Calculated properties

Crystal  Symmetry  System  Functional  Remark  Result  expt.
C8H16N2O8S2  P-1  at 2 GPa  rVV10  -  frequency of the lowest Γ-point optical mode (negative values denote imaginary frequencies) 41.36 1/cm  -
Ag2 Bi1 Ga1 S4  I4̄2m, no. 121  -  MACE-MPA-0 (machine-learned potential)  -  volume 25 Å³/atom  -
Li7Au2  P-31m  -  BEEF-vdW  -  volume 17 Å³/atom  -
Ag1 Al1 Mg2 S4  Aem2, no. 39  -  DFT-PBEsol  doubtful  direction-averaged hole mass mh (harmonic mean) 1.044 m₀  -
LaMnSbO6  P312  at 6 GPa  HISS  -  effective mass of electrons 1.88 m₀  -
niobium trialuminide (NbAl₃)  Pm3̄m, no. 221  -  DFT (LDA)  -  calculated band-gap energy 0.0 eV  NbAl3 (phase not stated): band gap = 0 eV (metallic, no gap)
Co1 Sn5 U1  P4/mmm, no. 123  -  DFT-PBEsol  -  frequency of the lowest Γ-point optical mode (negative values denote imaginary frequencies) 60.49 1/cm  -
chalcopyrite ZnSiAs2  I-42d  -3.6% biaxial strain in the (110) plane  GLLB-SC  -  calculated minimum direct band gap 1.209 eV  unstrained ZnSiAs2 (I-42d): smallest direct gap = 2.13 eV (300 K, A transition, electroreflectance)
zinc tungsten oxide (ZnWO₄)  P1, no. 1  -  mBEEF  doubtful: it includes the strain energy of another functional's geometry  E_f -2.0 eV/atom  ZnWO4 (P2/c): formation enthalpy = -293 kcal/mol, or -2.12 eV/atom (298 K)
Cl6 In2 Rb1 Ti1  R3, no. 146  +1.5% biaxial strain in the (0001) plane  MS-B86bl  -  net spin moment 0.1 μB/atom  -
Cd1 Pb2 Se4 Zn1  Pm, no. 6  at 2 GPa  DSH  -  calculated minimum direct band gap 2.569 eV  -
Bi2 Ga1 Mg1 Mn4 Pd8  C2/m, no. 12  -  MACE-MPA-0 (machine-learned potential)  -  volume 17 Å³/atom  -
Al4InP2Sb3  Imm2  -0.75% uniaxial strain along [001]  DFT-HSE06  -  length of lattice vector a 4.208 angstrom; b lattice parameter 21.17 angstrom; c-axis length 5.926 angstrom; volumetric mass density 4.090 g cm⁻³; mean distance to the closest neighbouring atom 2.487 angstrom; shortest Al nearest-neighbour distance 2.371 angstrom  -
V5MnOs4  P4/mmm  -  DFT-r2SCAN  -  volumetric mass density 13.50 g cm⁻³; mean distance to the closest neighbouring atom 2.563 angstrom; length of lattice vector a 2.968 angstrom; c-axis length 14.95 angstrom; avg. NN distance at the Os site (8 neighbors) 2.597 angstrom  -
ZrNiGe  P4/nmm  at 5 GPa  optPBE-vdW  -  N(E) within ~0.2 eV of EF 0.497 states/eV per atom  -
Al2 Co3 Cu1  P4/mmm, no. 123  -  DFT-HSE06  -  net spin moment 0.5 μB/atom  -
Se4 Ti3  C2/m, no. 12  +0.75% uniaxial strain along [001]  PBEsol+DMFT  -  largest paramagnetic-state d-shell local moment at long times 0.470 μB; max. instantaneous d moment 1.598 μB; quasiparticle mass enhancement factor m*/mb 1.371  -
As4 Ga2 Sr3  C2/m, no. 12  -0.5% uniaxial strain along [010]  DFT-r2SCAN  -  volume 27 Å³/atom  -
K2 P2 Rb2 Zn1  R3̄m, no. 166  +2.4% uniaxial strain along [1-100]  PET-OMat-S (machine-learned potential)  -  volume 38 Å³/atom  -
As4 Be1 Si2 Zn1  I4̄2m, no. 121  -  DFT-PBEsol  -  calculated band-gap energy 0.4 eV  -
Cu5 La1  F4̄3m, no. 216  -  PET-OMAD-S (machine-learned potential)  -  E_f 0.0 eV/atom  Cu5 La1 (P6/mmm): formation enthalpy = -75.7 kJ/mol, or -0.131 eV/atom (298 K)
Al1 Ga1 O4 Zn1  I4̄, no. 82  -  DFT-PBEsol  -  E_f -2.1 eV/atom  -
Al3 Co2 Fe1  I4/mmm, no. 139  -  PET-OMat-S (machine-learned potential)  -  E_f -0.5 eV/atom  -
Br3 Cs2 I3 Mo1  P3̄m1, no. 164  -2% biaxial strain in the (0001) plane  HSEsol  -  largest on-site spin moment 1.807 μB  -